r²SCAN+rVV10 predicts that the etch step *Zr + *OH + HCl(g) → *Zr-Cl + H2O(g) (HCl turning OH into H2O; once the site has reacted with 1 HCl) on adsorbate-free monoclinic ZrO2(001) (A_cell = 1.07 nm²) (remark: the reference surface relaxed to a lower form; the surface is metastable, as it has a lower form) has a ZPE correction to E_a (adsorbed state → TS) of -0.03 eV, a zero-point vibrational energy (ZPVE) contribution to the transition state energy relative to isolated reactants of 0.02 eV, a ΔZPE_ads (before reaction) of 0.05 eV and a ΔE_ZPE (separated reactants → separated products) of 0.05 eV. r²SCAN+rVV10 predicts that the etch step (*O)SiF3 + F(g) → *O• + SiF4(g) (F• breaking the last Si-O back bond, from the Si side; once the site has reacted with 1 HF) on α-quartz SiO2(0001) carrying 9.7 F per nm² (1.44 nm² slab cell) has a ΔZPE of activation from the adsorbed state of -0.01 eV, a ZPE correction to E_TS (referenced to separated reactants) of 0.00 eV, a zero-point vibrational energy correction to the adsorption energy before reaction of 0.01 eV and a ZPVE correction to ΔE_rxn (separated products relative to separated reactants) of 0.00 eV. r²SCAN+rVV10 predicts that the ligand transfer F* + SiCl(CH3)3 → Cl* + SiF(CH3)3, which hands Cl to a top Hf atom (originally bonded to 6 F) on HfF4 in amorphous form (1.39 nm² slab cell) (remark: one site of one small amorphous model) has a ΔZPE of activation from the adsorbed state of -0.02 eV, a ZPE correction to E_TS (referenced to separated reactants) of -0.01 eV, a zero-point vibrational energy correction to the adsorption energy before reaction of 0.01 eV and a ZPVE correction to ΔE_rxn (separated products relative to separated reactants) of 0.01 eV. r²SCAN+rVV10 gives the reaction SiH3Cl(g) → SiH2Cl* + H* (dissociative adsorption; SiH2Cl goes to the Ge atom and H to the Sn atom) at the two atoms of one dimer (bare Ge and bare Sn) on otherwise H-covered Ge(001)-2×1 (2.56 nm² cell) a zero-point vibrational energy (ZPVE) correction to the barrier height, measured from the adsorbed state of -0.06 eV, a zero-point vibrational energy (ZPVE) correction to the TS energy, relative to the separated reactants of -0.04 eV, a ΔE_ZPE of adsorption, prior to reaction of 0.03 eV and a change in zero-point energy from the separated reactants to the product of -0.01 eV. r²SCAN+rVV10 predicts that the reaction Ti(NMe2)4 → Ti(NMe2)3* + NMe2* (dissociative adsorption) on pristine InP(110) surface (in-plane supercell area 1.47 nm²) (remark: the saddle covers only a later part of the step; the saddle may be that of another motion) has a zero-point vibrational energy (ZPVE) correction to the barrier height, measured from the adsorbed state of 0.00 eV and a zero-point vibrational energy (ZPVE) correction to the TS energy, relative to the separated reactants of 0.02 eV. r²SCAN+rVV10 gives the reaction Si-N-H* + Ti(NMe2)4 → Si-N-Ti(NMe2)3* + HNMe2 (next cycle's ligand exchange; following N-H* + SiCl4 → N-SiCl3* + HCl and then N-SiCl3* + NH3 → N-SiCl2(NH2)* + HCl and then N-SiCl2(NH2)* + NH3 → N-SiCl(NH2)2* + HCl and then N-SiCl(NH2)2* + NH3 → N-Si(NH2)3* + HCl; the grafted Si is bonded to one NH of the surface) on β-Si3N4(0001) terminated with 6.0 NH2 and 6.0 NH groups per nm² (A_cell = 1.50 nm²) a ΔZPE (adsorbed reactants → transition state) of -0.09 eV, a ZPE contribution to the barrier height measured from the separated reactants of -0.10 eV, a ΔE_ZPE for reactant adsorption before reaction of 0.00 eV and a ZPE contribution to ΔE_rxn (separated products relative to separated reactants) of 0.00 eV. r²SCAN+rVV10 gives the etch step *Zn + *OH + HF(g) + HF(g) → *Zn-F + HF(g) + H2O(g) (HF turning OH into H2O, with a second HF as the proton's relay) on hydroxylated wurtzite ZnO(10-10), with 3.0 terminal OH, 3.0 bridging OH and 3.0 H2O per nm² (A_cell = 1.34 nm²) (remark: the saddle covers only a later part of the step) a zero-point correction to the activation barrier (from the start of the path) of -0.01 eV and a zero-point vibrational energy (ZPVE) contribution to the transition state energy relative to isolated reactants of 0.18 eV. r²SCAN+rVV10 gives the reaction GeH3SiH3(g) → GeH3* + SiH3* (dissociative adsorption; GeH3 goes to the Si adatom and SiH3 to the Si rest atom) at an adatom and the nearest rest atom (bare Si and bare Si) on bare Si(111)-(2×2) surface with adatoms (in-plane supercell area 1.54 nm²) a zero-point vibrational energy (ZPVE) correction to the barrier height, measured from the adsorbed state of -0.02 eV, a zero-point vibrational energy (ZPVE) correction to the TS energy, relative to the separated reactants of -0.01 eV, a ΔE_ZPE of adsorption, prior to reaction of 0.01 eV and a change in zero-point energy from the separated reactants to the product of 0.05 eV.